DFT results

rhombohedral Cd2AlBiO6 (R3) was studied in DFT-PBEsol, where its calculated band gap equals 0.72 eV.
Within DFT-PBEsol, orthorhombic YSc2InN4 (Pmm2) (+2% (010) biaxial strain) is found to have a calculated band gap of 0.58 eV.
Within r2SCAN+D3(BJ)-ATM, monoclinic TlInCl2F4 (C2/m) is found to have a calculated band gap of 1.63 eV.
trigonal tellurium disulfide (P-3m1) was studied in LDA (VWN) (remark: doubtful: the gap is so narrow that the bands may be crossed or inverted), where its calculated band gap equals 0.12 eV.
Within DFT-HSE06, tetragonal Ca6HfSe7S (I4mm) is found to have a calculated band gap of 2.78 eV.
Hg5S3Te2 (I-4m2) (on the lattice of Cd5S3Te2) was studied in DFT-PBEsol, where its calculated band gap equals 0.00 eV.
tetragonal CuAlSnSe4 (I-4) was studied in DD-RSH-CAM, where its calculated band gap equals 2.13 eV. When CuAlSnSe4 (tetragonal) is measured, the band gap is 1.9 eV.
Within N12, rhombohedral strontium tungstate (R-3m) is found to have a calculated band gap of 1.72 eV.
InAl2P2Bi (P3m1) (on the lattice of InAl2P2Sb) was studied in DFT-r2SCAN, where its calculated band gap equals 0.00 eV.
Within GLLB-SC, tetragonal Cd2AsI (I-42d) is found to have a calculated band gap of 1.42 eV.
tetragonal Li2AgAsS4 (I-42m) was studied in DFT (LDA), where its calculated band gap equals 1.24 eV.
Within DFT-HSE06, monoclinic VNb2N3 (Cm) is found to have a calculated band gap of 0.00 eV.
Within WC, tetragonal bismuth oxyselenide (I4/mmm) is found to have a calculated band gap of 0.42 eV.
wurtzite cadmium oxide (P63mc) (+1.5% (10-10) biaxial strain) was studied in DFT-HSE06, where its calculated band gap equals 1.07 eV. As measured, unstrained CdO (Fm-3m) has an optical gap of 2.5 eV.
Within DFT-HSE06, rhombohedral CaGa2As2 (R-3m) is found to have a calculated band gap of 0.40 eV.
CoPt2NiSi2 (R3m) (+0.75% biaxial strain in the (0001) plane) was studied in SCAN+rVV10, where its calculated band gap equals 0.00 eV.